Computed values

With r²SCAN, we obtain for Pd5Au2Sb [I4/mmm] a volume of 16.2 Å³/atom.
With mBEEF, we obtain for a tetragonal CuNiCoTi(110) slab [P4mm] (film thickness 6.3 Å) a net moment of 0.21 μB/atom.
Calculations on an orthorhombic FeHfP(100) slab [Pnma] (film thickness 6.2 Å) with GGA-PBEsol yield a surface energy of 2.68 J/m2.
Calculations on a monoclinic InNiCoSb(100) slab [P2₁] (film thickness 14.6 Å) with HSE12s yield a density of states within about 0.2 eV of the Fermi level of 0.259 states/eV per atom.
Calculations on Sb_Si in pyrite-type SiN₂ (1 in every 8 substituted) with TASK yield a net spin moment of the cell of 1 μB and a largest spin moment on one atom of 0.252 μB.
With r²SCAN, we obtain for a tetragonal Cu₂NiCo₂(110) slab [I4mm] (film thickness 6.9 Å) a net moment of 0.89 μB/atom.
With GGA-PBEsol, we obtain for In_Cu (site 2 of 2) in enargite (Cu₃AsS₄) (1 in every 12 substituted) a density of states within about 0.4 eV of the Fermi level of 0.365 states/eV per atom.
With MS1, we obtain for Ge substituting for Sn in Ag2FeSnS4 [Fmm2] (1 in 4) a calculated widest gap near the Fermi level of 0.601 eV and a calculated gap between filled and empty levels of 0.601 eV.
Calculations on tetragonal Zn₂CdMg₂Se₅ [I4̄m2] with GGA-PBEsol yield a lowest optical phonon at the zone centre (negative if imaginary) of 40.39 cm⁻¹.
Calculations on Pb_Mg in tetragonal InMg₂SrGe [I4mm] (1 in every 10 substituted) with GGA-PBEsol yield a density of states within about 0.4 eV of the Fermi level of 0.377 states/eV per atom.
With r²SCAN, we obtain for cubic MoWTa₂ [Fm3̄m] a density of states within about 0.4 eV of the Fermi level of 0.733 states/eV per atom.
With HSE, we obtain for C_Ge (site 1 of 5) in monoclinic Ge₅Si₇ [Pm] (1 in every 10 substituted) a calculated widest gap near the Fermi level of 0.750 eV and a calculated gap between filled and empty levels of 0.750 eV.
With r2SCAN-L, we obtain for Si_Sb in cubic GaRhSb [F4̄3m] (1 in every 8 substituted) a density of states within about 0.4 eV of the Fermi level of 0.419 states/eV per atom.
With r2SCAN-L, we obtain for triclinic Zn₂Y₄Ge₂AsN₇ [P1] (middle dopant–dopant configuration) (remark: doubtful: it includes the strain energy of another functional's geometry) an interaction energy of the pair (negative for attraction) of 2.657 eV.
With HISS, we obtain for a neutral Ni vacancy (site 2 of 3) in MgNi2O4 [C2/m] (28-atom cell) a net spin moment of the cell of 4 μB and a largest spin moment on one atom of 1.730 μB.
Calculations on a rhombohedral Ag₆Pd₇(101̄1) slab [R3̄m] (film thickness 4.4 Å) with EAM (force field) yield a surface energy of 1.20 J/m2.
Calculations on neutral I_Pb in rhombohedral Pb₂BaI₆ [R3̄m] (supercell size: 36 atoms) with HSEsol yield a calculated widest gap near the Fermi level of 0.680 eV, a calculated gap between filled and empty levels of 0.643 eV, a net spin moment of the cell of 1 μB and a largest spin moment on one atom of 0.473 μB.
Calculations on an orthorhombic CuFrO₂(100) slab [Cmcm] (film thickness 5.5 Å) with r²SCAN yield an ionization energy of 3.06 eV.
With PET-OMat-S (machine-learned potential), we obtain for Ni substituting for Co (site 2 of 2) in RuCo3Si8 [Fmmm] (1 in 6) a substitution energy of -0.09 eV.
With GGA-PBEsol, we obtain for S_P in monoclinic InK₃P₂ [C2/c] (1 in every 8 substituted) a substitution energy of -0.80 eV.
With HISS, we obtain for the (110) surface of ZrCd [P4/nmm] (8.7 Å film) a calculated band gap of 0.00 eV.
With HSE, we obtain for a neutral Al vacancy in Sr5Ga2Al3Sn [P-6m2] (33-atom cell) a density of states within about 0.4 eV of the Fermi level of 0.255 states/eV per atom.
With GGA-PBEsol, we obtain for neutral Va_Ag in rhombohedral Ag₆TeO₆ [R3̄] (supercell size: 26 atoms) (remark: doubtful) a net spin moment of the cell of 0.273 μB and a largest spin moment on one atom of 0.021 μB.
Calculations on Ni_Al in θ-CuAl₂ [I4/mcm] (x_Ni = 3.12%) with r²SCAN yield a lattice constant a of 6.003 Å, a lattice constant c of 4.749 Å, a mean distance from the doped site to its 15 nearest neighbours of 2.853 Å and a change in volume per atom of -0.948 %.
Calculations on a tetragonal Ag₂NaCl₃(110) slab [I4/mmm] (film thickness 11.0 Å) with r2SCAN+rVV10 yield a surface energy of 0.32 J/m2.
Calculations on Si_Al in hexagonal AlZn₂Pt [P6₃/mmc] (1 in every 8 substituted) with HSE yield a substitution energy of 0.51 eV.
Calculations on neutral Sc_Te (site 2 of 3) in monoclinic Sc₄SiTe₃ [P2/c] (supercell size: 32 atoms) with GGA-PBEsol yield a density of states within about 0.4 eV of the Fermi level of 0.576 states/eV per atom.
Calculations on a L21 InPd₂Ti(110) slab (film thickness 11.2 Å) with GGA-PBEsol yield a work function of 4.40 eV.
Calculations on H_O (site 2 of 4) in monoclinic TiYSi₂O₇ [C2] (x_H = 7.14%) with HSE yield a calculated widest gap near the Fermi level of 2.456 eV, a calculated gap between filled and empty levels of 1.387 eV, a net spin moment of the cell of 3 μB and a largest spin moment on one atom of 1.306 μB.
Calculations on Zn_Cd in hexagonal CdTe (1 in every 18 substituted) with N12 (remark: doubtful: it includes the strain energy of another functional's geometry) yield a substitution energy of 0.03 eV.
Calculations on a rhombohedral Al₂PSb(112̄0) slab [R3m] (film thickness 6.2 Å) with BEEF-vdW yield a calculated smallest direct gap of 0.226 eV.
With r²SCAN, we obtain for the (110) surface of HfPdAgAl [F-43m] (6.8 Å film) a surface energy of 1.53 J/m2.